Relaxed structures from a DFT study of Hf(NMe2)4 adsorbed on AlN(10-10), with one NH2 on each top Al and one H on each top N

They can include metastable forms and reference structures, such as a clean host or a free molecule. Learned potentials proposed many of the starting structures, and made any amorphous part.

A slab (Al48C8H60HfN64), relaxed in r2SCAN+rVV10 with the first 72 atoms held:
181
Lattice="10.556 0 0 -4.6852 8.7729 0 0 0 38" pbc="T T F"
H 1.182 0.505 5
H 3.92 1.971 5
H 6.657 3.428 5
H -1.161 4.895 5
H 1.577 6.352 5
H 4.315 7.818 5
H 2.739 0.37 5.476
H 5.476 1.83 5.475
H 8.215 3.294 5.476
H 0.396 4.754 5.475
H 3.135 6.218 5.476
H 5.872 7.679 5.476
N 1.778 0.233 5.77
N 4.515 1.695 5.77
N 7.253 3.156 5.771
N -0.566 4.62 5.77
N 2.173 6.081 5.771
N 4.91 7.544 5.77
H 8.093 1.277 6.665
H 0.274 2.738 6.665
H 3.012 4.201 6.665
H 5.75 5.662 6.665
H -2.068 7.125 6.665
H 0.67 8.586 6.665
Al 1.391 0.721 7.49
Al 4.128 2.183 7.49
Al 6.866 3.645 7.49
Al -0.952 5.107 7.49
Al 1.786 6.569 7.49
Al 4.524 8.031 7.49
N 8.298 0.921 7.607
N 0.48 2.384 7.607
N 3.218 3.846 7.607
N 5.955 5.308 7.607
N -1.863 6.77 7.607
N 0.875 8.232 7.607
N 3.023 0.95 8.423
N 5.761 2.412 8.423
N -2.057 3.875 8.423
N 0.681 5.337 8.423
N 3.418 6.799 8.423
N -4.4 8.261 8.423
Al 6.633 0.752 8.457
Al 9.371 2.214 8.457
Al 1.553 3.676 8.457
Al 4.29 5.138 8.457
Al 7.028 6.6 8.457
Al -0.79 8.062 8.457
Al 0.003 0.001 10.213
N 6.924 0.212 10.232
Al 2.741 1.463 10.213
N -0.894 1.674 10.232
Al 5.479 2.925 10.213
N 1.843 3.136 10.232
Al -2.339 4.387 10.213
N 4.581 4.598 10.232
Al 0.398 5.849 10.213
N -3.237 6.06 10.232
Al 3.136 7.311 10.213
N -0.499 7.522 10.232
Al 5.278 0.001 11.131
N 1.648 0.213 11.116
Al 8.016 1.463 11.131
N 4.386 1.676 11.116
Al 0.198 2.925 11.131
N 7.124 3.138 11.116
Al 2.936 4.387 11.131
N -0.695 4.6 11.116
Al 5.673 5.849 11.131
N 2.043 6.062 11.116
Al -2.145 7.311 11.131
N 4.781 7.524 11.116
Al 1.37 0.732 12.906
N 8.293 0.944 12.918
Al 4.107 2.195 12.905
N 0.477 2.406 12.921
Al 6.845 3.656 12.907
N 3.215 3.869 12.919
Al -0.973 5.119 12.905
N 5.953 5.33 12.922
Al 1.766 6.58 12.906
N -1.867 6.793 12.92
Al 4.503 8.043 12.905
N 0.87 8.253 12.92
Al 6.648 0.731 13.82
N 3.019 0.944 13.805
Al -1.171 2.193 13.819
N 5.751 2.404 13.806
Al 1.571 3.656 13.822
N -2.064 3.87 13.805
Al 4.308 5.117 13.824
N 0.671 5.33 13.804
Al -3.511 6.581 13.825
N 3.413 6.792 13.803
Al -0.776 8.042 13.823
N -4.407 8.253 13.803
Al 10.546 0.017 15.578
N 6.928 0.217 15.605
Al 2.726 1.483 15.579
N 9.663 1.669 15.604
Al 5.467 2.948 15.582
N 1.857 3.139 15.611
Al 8.196 4.409 15.58
N 4.584 4.599 15.613
Al 0.383 5.873 15.578
N -3.23 6.074 15.619
Al 3.126 7.334 15.579
N -0.507 7.528 15.618
N 1.655 0.197 16.427
N 4.394 1.651 16.437
N 7.13 3.115 16.42
N -0.682 4.566 16.418
N 2.05 6.045 16.418
N 4.793 7.5 16.431
Al 8.028 1.455 16.538
Al 0.217 2.889 16.53
Al 2.946 4.386 16.545
Al 0.619 8.742 16.542
Al 5.692 5.824 16.557
Al -2.143 7.314 16.551
H 1.818 6.428 17.348
H 1.427 0.601 17.351
H 4.248 1.923 17.411
H 6.946 3.522 17.353
H -0.828 4.855 17.387
H 4.581 7.827 17.38
N 0.59 2.34 18.229
N 6.034 5.226 18.246
N 0.972 8.178 18.235
N 8.316 0.968 18.269
N 3.125 4.09 18.329
N -1.865 6.865 18.352
H -2.262 5.94 18.517
H -0.858 6.76 18.487
H 9.257 0.948 18.634
H 1.406 2.83 18.593
H 5.212 4.763 18.625
H 1.916 8.38 18.555
H 3.553 3.337 18.845
H -0.116 2.389 18.95
H 7.712 1.296 19.012
H 2.861 4.806 18.991
H 6.376 5.83 18.992
H 0.351 8.272 19.038
H 2.678 0.907 19.304
H -4.143 8.553 19.35
H 0.568 4.854 19.376
H 4.306 1.601 19.504
H -1.784 3.637 19.483
H 4.944 7.574 19.548
C 3.449 1.148 20.042
C 5.788 8.037 20.086
C 0.363 5.105 20.431
C -1.761 3.974 20.535
H 0.875 6.051 20.646
H 10.034 0.037 20.745
H 3.04 1.937 20.699
N -1.048 5.215 20.709
N 6.547 7.058 20.822
N -0.817 8.754 20.77
H 7.752 4.079 20.85
H 0.845 4.319 21.038
Hf -1.953 7.023 20.983
H 5.856 0.626 21.104
H -1.314 3.156 21.126
H 4.944 5.718 21.151
C 4.962 0.303 21.665
C 5.687 6.308 21.715
H 6.271 5.62 22.331
H 0.552 8.209 22.269
H 4.703 1.121 22.355
H 5.127 6.968 22.394
N -1.854 6.925 23.022
H 1.836 0.007 23.069
H -0.872 5.113 23.349
C -2.431 8.034 23.754
C -1.298 5.94 23.918
H -3.245 7.707 24.42
H -1.684 8.545 24.382
H -2.06 5.533 24.602
H -0.504 6.367 24.553

A slab (Al48C8H60HfN64), relaxed in r2SCAN+rVV10 with the first 72 atoms held:
181
Lattice="10.556 0 0 -4.6852 8.7729 0 0 0 38" pbc="T T F"
H 1.182 0.505 5
H 3.92 1.971 5
H 6.657 3.428 5
H -1.161 4.895 5
H 1.577 6.352 5
H 4.315 7.818 5
H 2.739 0.37 5.476
H 5.476 1.83 5.475
H 8.215 3.294 5.476
H 0.396 4.754 5.475
H 3.135 6.218 5.476
H 5.872 7.679 5.476
N 1.778 0.233 5.77
N 4.515 1.695 5.77
N 7.253 3.156 5.771
N -0.566 4.62 5.77
N 2.173 6.081 5.771
N 4.91 7.544 5.77
H 8.093 1.277 6.665
H 0.274 2.738 6.665
H 3.012 4.201 6.665
H 5.75 5.662 6.665
H -2.068 7.125 6.665
H 0.67 8.586 6.665
Al 1.391 0.721 7.49
Al 4.128 2.183 7.49
Al 6.866 3.645 7.49
Al -0.952 5.107 7.49
Al 1.786 6.569 7.49
Al 4.524 8.031 7.49
N 8.298 0.921 7.607
N 0.48 2.384 7.607
N 3.218 3.846 7.607
N 5.955 5.308 7.607
N -1.863 6.77 7.607
N 0.875 8.232 7.607
N 3.023 0.95 8.423
N 5.761 2.412 8.423
N -2.057 3.875 8.423
N 0.681 5.337 8.423
N 3.418 6.799 8.423
N -4.4 8.261 8.423
Al 6.633 0.752 8.457
Al 9.371 2.214 8.457
Al 1.553 3.676 8.457
Al 4.29 5.138 8.457
Al 7.028 6.6 8.457
Al -0.79 8.062 8.457
Al 0.003 0.001 10.213
N 6.924 0.212 10.232
Al 2.741 1.463 10.213
N -0.894 1.674 10.232
Al 5.479 2.925 10.213
N 1.843 3.136 10.232
Al -2.339 4.387 10.213
N 4.581 4.598 10.232
Al 0.398 5.849 10.213
N -3.237 6.06 10.232
Al 3.136 7.311 10.213
N -0.499 7.522 10.232
Al 5.278 0.001 11.131
N 1.648 0.213 11.116
Al 8.016 1.463 11.131
N 4.386 1.676 11.116
Al 0.198 2.925 11.131
N 7.124 3.138 11.116
Al 2.936 4.387 11.131
N -0.695 4.6 11.116
Al 5.673 5.849 11.131
N 2.043 6.062 11.116
Al -2.145 7.311 11.131
N 4.781 7.524 11.116
Al 1.37 0.732 12.906
N 8.293 0.944 12.918
Al 4.108 2.195 12.905
N 0.477 2.406 12.92
Al 6.845 3.656 12.907
N 3.215 3.87 12.921
Al -0.974 5.12 12.903
N 5.953 5.33 12.922
Al 1.767 6.58 12.907
N -1.867 6.794 12.92
Al 4.502 8.043 12.904
N 0.87 8.253 12.921
Al 6.648 0.73 13.822
N 3.017 0.944 13.804
Al -1.17 2.193 13.817
N 5.752 2.405 13.805
Al 1.57 3.656 13.822
N -2.063 3.87 13.803
Al 4.31 5.117 13.828
N 0.669 5.329 13.803
Al -3.512 6.582 13.823
N 3.416 6.792 13.804
Al -0.776 8.043 13.824
N -4.408 8.253 13.802
Al 10.543 0.013 15.577
N 6.929 0.215 15.608
Al 2.736 1.482 15.58
N -0.891 1.669 15.601
Al 5.459 2.939 15.582
N 1.856 3.136 15.611
Al -2.358 4.414 15.575
N 4.587 4.597 15.622
Al 0.378 5.877 15.575
N -3.231 6.074 15.616
Al 3.129 7.334 15.58
N -0.508 7.532 15.618
N 1.653 0.198 16.421
N 4.396 1.647 16.442
N 7.132 3.114 16.407
N -0.683 4.563 16.425
N 2.044 6.048 16.397
N 4.8 7.491 16.444
Al 8.03 1.45 16.53
Al 0.222 2.888 16.526
Al 2.94 4.388 16.54
Al -2.141 7.314 16.547
Al 5.695 5.814 16.565
Al 0.618 8.748 16.559
H 1.831 6.399 17.342
H 1.417 0.55 17.357
H 4.203 2.017 17.382
H 7.007 3.483 17.356
H -0.835 4.867 17.389
H 4.578 7.853 17.38
N 0.577 2.337 18.23
N 0.976 8.167 18.245
N 8.351 0.979 18.256
N 3.235 3.974 18.296
N 6.071 5.255 18.261
N -1.877 6.883 18.351
H -2.317 5.974 18.505
H -0.874 6.754 18.495
H 9.289 1.102 18.613
H 1.53 2.382 18.563
H 5.683 4.402 18.642
H 1.931 8.292 18.563
H 3.887 4.605 18.749
H 2.429 3.939 18.906
H 7.701 1.173 19.006
H -0.014 2.575 19.014
H 6.272 5.864 19.054
H 0.368 8.28 19.054
H 2.767 0.807 19.21
H 0.597 4.948 19.329
H -1.777 3.669 19.426
H -4.141 8.556 19.358
H 4.297 1.624 19.56
H 4.922 7.622 19.566
C 3.437 1.114 20.02
C 5.787 8.051 20.098
C 0.39 5.132 20.399
C -1.724 3.977 20.488
H 2.914 1.879 20.621
N -1.02 5.218 20.685
H 0.898 6.066 20.663
H 10.063 0.057 20.767
H 7.796 4.059 20.836
N 6.529 7.043 20.815
N -0.843 8.742 20.798
H -1.258 3.143 21.042
H 0.877 4.317 20.962
Hf -1.964 7.007 20.983
H 5.794 0.67 21.21
H 4.882 5.758 21.16
C 4.884 0.335 21.737
C 5.659 6.311 21.715
H 6.228 5.595 22.31
H 4.574 1.16 22.396
H 5.135 6.982 22.414
H 0.466 8.26 22.371
N -1.878 6.865 23.018
H -2.942 8.681 23.1
H -0.828 5.086 23.313
C -2.484 7.944 23.771
C -1.275 5.892 23.897
H -3.274 7.58 24.447
H -1.747 8.478 24.392
H -0.488 6.34 24.526
H -2.014 5.451 24.586

A slab (Al48C8H60HfN64), relaxed in r2SCAN+rVV10 with the first 72 atoms held:
181
Lattice="10.556 0 0 -4.6852 8.7729 0 0 0 38" pbc="T T F"
H 1.182 0.505 5
H 3.92 1.971 5
H 6.657 3.428 5
H -1.161 4.895 5
H 1.577 6.352 5
H 4.315 7.818 5
H 2.739 0.37 5.476
H 5.476 1.83 5.475
H 8.215 3.294 5.476
H 0.396 4.754 5.475
H 3.135 6.218 5.476
H 5.872 7.679 5.476
N 1.778 0.233 5.77
N 4.515 1.695 5.77
N 7.253 3.156 5.771
N -0.566 4.62 5.77
N 2.173 6.081 5.771
N 4.91 7.544 5.77
H 8.093 1.277 6.665
H 0.274 2.738 6.665
H 3.012 4.201 6.665
H 5.75 5.662 6.665
H -2.068 7.125 6.665
H 0.67 8.586 6.665
Al 1.391 0.721 7.49
Al 4.128 2.183 7.49
Al 6.866 3.645 7.49
Al -0.952 5.107 7.49
Al 1.786 6.569 7.49
Al 4.524 8.031 7.49
N 8.298 0.921 7.607
N 0.48 2.384 7.607
N 3.218 3.846 7.607
N 5.955 5.308 7.607
N -1.863 6.77 7.607
N 0.875 8.232 7.607
N 3.023 0.95 8.423
N 5.761 2.412 8.423
N -2.057 3.875 8.423
N 0.681 5.337 8.423
N 3.418 6.799 8.423
N -4.4 8.261 8.423
Al 6.633 0.752 8.457
Al 9.371 2.214 8.457
Al 1.553 3.676 8.457
Al 4.29 5.138 8.457
Al 7.028 6.6 8.457
Al -0.79 8.062 8.457
Al 0.003 0.001 10.213
N 6.924 0.212 10.232
Al 2.741 1.463 10.213
N -0.894 1.674 10.232
Al 5.479 2.925 10.213
N 1.843 3.136 10.232
Al -2.339 4.387 10.213
N 4.581 4.598 10.232
Al 0.398 5.849 10.213
N -3.237 6.06 10.232
Al 3.136 7.311 10.213
N -0.499 7.522 10.232
Al 5.278 0.001 11.131
N 1.648 0.213 11.116
Al 8.016 1.463 11.131
N 4.386 1.676 11.116
Al 0.198 2.925 11.131
N 7.124 3.138 11.116
Al 2.936 4.387 11.131
N -0.695 4.6 11.116
Al 5.673 5.849 11.131
N 2.043 6.062 11.116
Al -2.145 7.311 11.131
N 4.781 7.524 11.116
Al 1.369 0.732 12.905
N 8.295 0.944 12.92
Al 4.107 2.193 12.906
N 0.476 2.406 12.919
Al 6.845 3.656 12.905
N 3.215 3.868 12.92
Al -0.974 5.118 12.906
N 5.952 5.331 12.919
Al 1.764 6.581 12.905
N -1.866 6.793 12.92
Al 4.502 8.043 12.906
N 0.872 8.255 12.92
Al 6.65 0.731 13.823
N 3.015 0.942 13.805
Al -1.169 2.194 13.822
N 5.753 2.404 13.804
Al 1.569 3.656 13.821
N 8.49 3.867 13.803
Al 4.308 5.119 13.821
N 0.673 5.33 13.804
Al -3.511 6.581 13.822
N 3.409 6.791 13.805
Al -0.773 8.042 13.822
N -4.408 8.254 13.806
Al 10.542 0.022 15.581
N 6.93 0.218 15.614
Al 2.721 1.481 15.579
N -0.887 1.681 15.611
Al 5.464 2.946 15.578
N 1.849 3.14 15.609
Al 8.197 4.408 15.577
N 4.592 4.606 15.609
Al 0.383 5.87 15.579
N -3.231 6.068 15.612
Al 3.117 7.33 15.581
N -0.491 7.53 15.613
N 1.652 0.189 16.435
N 4.386 1.657 16.427
N 7.129 3.111 16.43
N -0.695 4.581 16.42
N 2.05 6.031 16.433
N 4.781 7.503 16.426
Al 8.038 1.448 16.548
Al 0.214 2.92 16.541
Al 2.96 4.364 16.539
Al 5.691 5.844 16.544
Al -2.124 7.297 16.546
Al 0.61 8.766 16.543
H 1.448 0.553 17.375
H 4.181 2.007 17.37
H 6.92 3.48 17.367
H -0.9 4.928 17.366
H 1.839 6.402 17.369
H 4.577 7.855 17.371
N 8.435 0.942 18.263
N 0.578 2.456 18.266
N 3.353 3.857 18.265
N 6.092 5.37 18.258
N -1.736 6.79 18.262
N 1.004 8.279 18.257
H 9.401 1.079 18.546
H 4.329 4.022 18.504
H 1.52 2.633 18.601
H 7.053 5.504 18.555
H -0.775 6.919 18.558
H 1.957 8.44 18.566
H 7.854 1.216 19.043
H -0.052 2.71 19.016
H 2.814 4.315 18.998
H -2.327 7.068 19.034
H 0.392 8.451 19.043
H 5.493 5.524 19.058
H 0.803 5.48 19.467
H 3.126 6.67 19.538
H 3.308 1.146 19.599
H 6.642 3.132 19.663
H 1.695 0.466 19.769
H 5.276 2.02 19.759
C 2.582 0.786 20.335
C 5.978 2.601 20.363
C 0.948 5.347 20.552
C 3.082 6.453 20.618
H 0.403 4.447 20.85
H -1.681 8.666 20.828
H 6.596 1.886 20.934
N 2.347 5.238 20.909
H 0.472 6.21 21.044
H 4.113 6.378 20.98
H 2.624 7.33 21.101
N 5.289 3.528 21.233
N 2.244 1.824 21.284
H 6.834 4.977 21.281
H 0.221 1.247 21.507
Hf 3.276 3.561 21.614
C 6.231 4.354 21.962
C 1.125 1.419 22.113
H 6.935 3.747 22.552
H 1.334 0.483 22.654
H 5.709 5.019 22.656
H 0.894 2.187 22.856
N 3.128 3.889 23.608
H 2.098 5.703 23.692
H 4.172 2.079 23.866
C 2.529 4.961 24.366
C 3.72 2.879 24.463
H 1.73 4.594 25.029
H 3.267 5.467 25.008
H 2.973 2.413 25.124
H 4.512 3.297 25.103

A slab (Al48C8H60HfN64), relaxed in r2SCAN+rVV10 with the first 72 atoms held:
181
Lattice="10.556 0 0 -4.6852 8.7729 0 0 0 38" pbc="T T F"
H 1.182 0.505 5
H 3.92 1.971 5
H 6.657 3.428 5
H -1.161 4.895 5
H 1.577 6.352 5
H 4.315 7.818 5
H 2.739 0.37 5.476
H 5.476 1.83 5.475
H 8.215 3.294 5.476
H 0.396 4.754 5.475
H 3.135 6.218 5.476
H 5.872 7.679 5.476
N 1.778 0.233 5.77
N 4.515 1.695 5.77
N 7.253 3.156 5.771
N -0.566 4.62 5.77
N 2.173 6.081 5.771
N 4.91 7.544 5.77
H 8.093 1.277 6.665
H 0.274 2.738 6.665
H 3.012 4.201 6.665
H 5.75 5.662 6.665
H -2.068 7.125 6.665
H 0.67 8.586 6.665
Al 1.391 0.721 7.49
Al 4.128 2.183 7.49
Al 6.866 3.645 7.49
Al -0.952 5.107 7.49
Al 1.786 6.569 7.49
Al 4.524 8.031 7.49
N 8.298 0.921 7.607
N 0.48 2.384 7.607
N 3.218 3.846 7.607
N 5.955 5.308 7.607
N -1.863 6.77 7.607
N 0.875 8.232 7.607
N 3.023 0.95 8.423
N 5.761 2.412 8.423
N -2.057 3.875 8.423
N 0.681 5.337 8.423
N 3.418 6.799 8.423
N -4.4 8.261 8.423
Al 6.633 0.752 8.457
Al 9.371 2.214 8.457
Al 1.553 3.676 8.457
Al 4.29 5.138 8.457
Al 7.028 6.6 8.457
Al -0.79 8.062 8.457
Al 0.003 0.001 10.213
N 6.924 0.212 10.232
Al 2.741 1.463 10.213
N -0.894 1.674 10.232
Al 5.479 2.925 10.213
N 1.843 3.136 10.232
Al -2.339 4.387 10.213
N 4.581 4.598 10.232
Al 0.398 5.849 10.213
N -3.237 6.06 10.232
Al 3.136 7.311 10.213
N -0.499 7.522 10.232
Al 5.278 0.001 11.131
N 1.648 0.213 11.116
Al 8.016 1.463 11.131
N 4.386 1.676 11.116
Al 0.198 2.925 11.131
N 7.124 3.138 11.116
Al 2.936 4.387 11.131
N -0.695 4.6 11.116
Al 5.673 5.849 11.131
N 2.043 6.062 11.116
Al -2.145 7.311 11.131
N 4.781 7.524 11.116
Al 1.369 0.732 12.906
N 8.295 0.945 12.92
Al 4.107 2.194 12.906
N 0.477 2.406 12.92
Al 6.844 3.655 12.906
N 3.215 3.868 12.92
Al -0.974 5.118 12.905
N 5.952 5.33 12.92
Al 1.764 6.58 12.905
N -1.867 6.793 12.919
Al 4.502 8.043 12.905
N 0.872 8.255 12.92
Al 6.65 0.732 13.822
N 3.015 0.944 13.807
Al -1.168 2.194 13.823
N 5.752 2.404 13.806
Al 1.57 3.656 13.822
N -2.066 3.867 13.804
Al 4.307 5.118 13.821
N 0.672 5.328 13.801
Al -3.512 6.581 13.822
N 3.412 6.792 13.803
Al -0.774 8.043 13.821
N -4.409 8.254 13.807
Al 10.542 0.02 15.582
N 6.934 0.221 15.612
Al 2.724 1.482 15.583
N -0.886 1.68 15.614
Al 5.462 2.943 15.582
N 1.852 3.142 15.612
Al 8.198 4.409 15.578
N 4.588 4.603 15.611
Al 0.38 5.87 15.575
N -3.232 6.068 15.611
Al 3.118 7.332 15.578
N -0.493 7.53 15.607
N 1.65 0.191 16.432
N 4.39 1.651 16.436
N 7.127 3.116 16.429
N -0.692 4.577 16.423
N 2.045 6.038 16.419
N 4.783 7.5 16.433
Al 8.037 1.455 16.545
Al 0.218 2.916 16.543
Al 2.953 4.381 16.54
Al 5.693 5.834 16.542
Al -2.125 7.303 16.543
Al 0.614 8.756 16.543
H 1.449 0.546 17.376
H 4.186 1.989 17.385
H 6.92 3.477 17.37
H -0.901 4.936 17.364
H 1.834 6.418 17.354
H 4.576 7.85 17.377
N -1.722 6.806 18.247
N 1.042 8.23 18.237
N 8.417 0.978 18.274
N 0.609 2.438 18.266
N 3.32 3.915 18.274
N 6.078 5.325 18.261
H -0.747 6.87 18.518
H 1.989 8.439 18.538
H 9.381 1.099 18.568
H 1.566 2.625 18.555
H 4.287 4.02 18.562
H 7.028 5.511 18.568
H 7.827 1.289 19.035
H 0.004 2.702 19.033
H 2.744 4.271 19.027
H 5.46 5.582 19.02
H 0.426 8.37 19.028
H -2.267 7.022 19.074
H 0.659 5.297 19.576
H 6.178 7.756 19.676
H 5.199 2.265 19.894
H 1.28 0.417 20.008
H -0.932 5.073 20.312
C 0.113 5.303 20.535
C -3.904 8.341 20.482
H 2.232 6.998 20.642
H 6.149 1.017 20.716
H 2.773 2.6 20.694
C 5.354 1.754 20.856
H 0.529 4.487 21.149
H 6.543 5.698 21.124
H 5.835 8.733 21.11
N 0.227 6.576 21.201
N -2.968 7.542 21.245
N 4.148 1.111 21.326
C 1.605 6.883 21.54
C 3.093 2.071 21.603
H 5.712 2.507 21.574
C 6.946 6.401 21.87
Hf -1.067 7.997 21.852
H 2.204 1.57 22.012
H 1.668 7.822 22.108
H 2.053 6.1 22.17
H 3.409 2.824 22.341
H -2.897 5.841 22.486
H 6.115 6.703 22.525
H -0.663 5.78 23.885
N -0.994 7.855 23.89
H 3.424 1.13 24.28
C -0.82 6.601 24.591
C 3.544 0.185 24.814
H -1.694 6.35 25.211
H 0.053 6.63 25.262
H 2.669 0.058 25.47
H 4.424 0.286 25.469
